Calculated properties

At the r2SCAN level, a Sc(Sn) center in Sr2SnO4 in Cmce (25% Sc) shows a length of lattice vector a of 5.718 Å, a b of 12.56 Å, a c-axis length of 5.805 Å, an average bond length at the dopant site (6 nearest neighbors) of 2.075 Å and a volumetric strain based on volume per atom of 0.132 %.
At the r2SCAN level, Cd substituting for Cu in Cu2ZnI4 in I-42m (1 in 10) shows a length of lattice vector a of 6.159 Å, a c-axis length of 12.04 Å, an average bond length at the dopant site (4 nearest neighbors) of 3.070 Å and a volumetric strain based on volume per atom of 3.955 %.
According to r2SCAN, CsIn3 in F222 has a length of lattice vector a of 10.07 Å, a b of 10.08 Å and a c-axis length of 16.92 Å.
At the r2SCAN level, a Pb(Ge) center in V5BGe3 in P63/mcm (16.7% Pb) shows a length of lattice vector a of 7.436 Å, a c-axis length of 4.962 Å, an average bond length at the dopant site (13 nearest neighbors) of 2.830 Å and a volumetric strain based on volume per atom of 4.450 %.
According to r2SCAN, LiSr4Fe3O12 in Im-3m has a length of lattice vector a of 7.657 Å.
At the r2SCAN level, CdSn2Te3 in I4/mmm shows a length of lattice vector a of 4.442 Å and a c-axis length of 18.75 Å.
At the r2SCAN level, Se substituting for O in antiperovskite Ca3SnO in Pm-3m (1 in 7) shows a length of lattice vector a of 4.903 Å, an average bond length at the dopant site (6 nearest neighbors) of 2.679 Å and a volumetric strain based on volume per atom of 5.407 %.
At the r2SCAN level, a Mo(Os) center in Os2B3 in P63/mmc (1 in 16) shows a length of lattice vector a of 2.920 Å, a c-axis length of 12.96 Å, an average bond length at the dopant site (7 nearest neighbors) of 2.212 Å and a volumetric strain based on volume per atom of 0.023 %.